Computed values

a single Ru adatom on Ru(0001) under 3% biaxial tensile strain was studied in r²SCAN+rVV10, where its distance to the nearest Ru atom (at its lowest site) equals 2.36 Å, its height above the clean surface's outermost atom (at its lowest site) equals 1.58 Å, its Bader charge (at its lowest site) equals -0.06 e, its magnitude of its Hirshfeld spin moment (at its lowest site) equals 0.54 μB and its energy in the hcp hollow less that in the fcc hollow equals -0.318 eV.
A Ga atom (bonded to 4 O at 1.83 to 1.90 Å) in reduced-density amorphous InGaZnO4 (ρ = 5.53 g cm⁻³) (defect-free quenched configuration #6) was studied in r2SCAN (remark: such values missed their lab check; a learned potential made the glass; the sign means little, as η is near 1), where its quadrupole coupling C_Q of ⁷¹Ga equals -17.5 MHz and its field-gradient asymmetry η equals 0.98.
Within rev-vdW-DF2, incoming H atom adsorbed on Mo(110) with 2.3 C6H6 per nm² already on the surface (simulation cell of 1.75 nm² in the surface plane) (remark: this method missed its lab check on clean surfaces) is found to have a formation energy (against H2(g)) of -0.68 eV.
The reaction PhCOOH → C7H5O2* + H* (by O-H scission, opening one of the surface's Si-O bonds; PhCOOH = benzoic acid) on amorphous SiO2 with 4.1 OH per nm² (1.45 nm² cell, gas at 10 Pa) was studied in transition-state theory on r²SCAN+rVV10 (remark: this method missed its lab check on sticking probabilities; one patch of a glass that a learned potential made; the product can fall back, so it assumes a further step that takes 1 s; the slab has a lower form; with estimated vibrations), where its log10 of the net rate per site in s⁻¹, ignoring competing reactions (150 °C) equals -9.1, its log10 of the net rate per site in s⁻¹, ignoring competing reactions (250 °C) equals -8.9, its log10 of the net rate per site in s⁻¹, ignoring competing reactions (350 °C) equals -9.6 and its log10 of the net rate per site in s⁻¹, ignoring competing reactions (450 °C) equals -10.2.
Within HSE06, Co on Si's site in diamond cubic Si in Fd-3m (in its lowest form at each charge) is found to have a lowest principal value of the elastic dipole (positive if it expands the crystal) (charge -1, Fermi level at the valence band top) of -6.2 eV, a middle principal value of the elastic dipole (positive if it expands the crystal) (charge -1, Fermi level at the valence band top) of 1.3 eV and a highest principal value of the elastic dipole (positive if it expands the crystal) (charge -1, Fermi level at the valence band top) of 1.3 eV.
S replacing N in beta-trisilicon tetranitride (RTA solution at T = 300 K, free-carrier scattering omitted, 1x10^20 defects per cm^3 at threefold-axis N sites (2c), net charge +1 each) was studied in PBEsol (partly with r²SCAN force constants) + T-matrix and Boltzmann transport (remark: the same calculation in r2SCAN missed its lab check on dopants that give free carriers; the defect's scattering is probably a little low; this method makes the pure crystal's conductivity far too high), where its phonon frequency (below which 50% of the heat is carried) equals 3.6 THz and its phonon mean free path (below which 50% of the heat is carried) equals 290 nm.
the aqueous conversion of [Cu(C5HF6O2)(H2O)2] (distorted tetrahedral, singlet, ligand bound by 2 carbonyl O) to [Cu(C5HF6O2)(H2O)] (T-shaped, singlet, ligand bound by 2 carbonyl O) (balanced by liquid water; ligand, in any protonation state: hexafluoroacetylacetonate) was studied in ωB97M-V/SMD//B3LYP-D4 with no outer waters (remark: not checked against measurements), where its standard Gibbs energy change at 25 °C equals -6.4 kJ/mol.
Within r²SCAN + T-matrix and Boltzmann transport, N replacing C in 3C-carborundum in F-43m, #216 (defect charge +1, concentration 1e20 cm⁻³, carrier-phonon scattering not included) (remark: this method missed its lab check on dopants that give free carriers; the defect's scattering is probably a little low; the change in the bonds probably reaches beyond the atoms calculated) is found to have a lattice thermal conductivity at 200 K of 897 W/(m K), a lattice thermal conductivity at 400 K of 329 W/(m K) and a lattice thermal conductivity at 600 K of 201 W/(m K).
an O dangling bond (backed by one Hf) with Cl in place of the O near the interface of amorphous HfO2 on monolayer WSe2 (1.3 Å into the amorphous HfO2 from interface 1) was studied in HSE06+D3(BJ) (remark: one site in one model; shallow levels aren't counted), where its stable charge across the gap of monolayer WSe2 equals 0.00 e.
Within r²SCAN molecular dynamics, one impact of a neutral 35 eV Ar atom on free sheet of graphene (0° off-normal, 0 K slab, initial line of flight 1.10 and 1.11 Å from two C atoms of the top layer, depth z positive into the slab from the outermost host atom) (remark: one trajectory, not a mean) is found to have a kinetic energy of the slab (at 62.1 fs) of 15.62 eV, a kinetic energy of the slab (at 86.9 fs) of 16.86 eV, a kinetic energy of the slab (at 110.3 fs) of 18.34 eV and a kinetic energy of the slab (at 151 fs) of 15.98 eV.
monoclinic (P21/c) ZrO2 with Fe on 12.5% of the cation sites and compensating vacancies on 3.12% of the O sites (stress-free, one quasi-random Zr28Fe4O62 cell) was studied in HSE06 on r²SCAN+rVV10 geometries (remark: not checked against measurements), where its calculated band gap (counting any defect levels) equals 3.8 eV.
SiHI3 on Si-terminated Mo5Si3(110) was studied in detailed balance with unit sticking on r²SCAN+rVV10//rev-vdW-DF2 (remark: the same calculation in rev-vdW-DF2 missed its lab check on binding energies), where its log10 of the desorption rate constant in s⁻¹ (200 °C) equals 8.3, its log10 of the desorption rate constant in s⁻¹ (300 °C) equals 9.8 and its log10 of the desorption rate constant in s⁻¹ (400 °C) equals 10.8.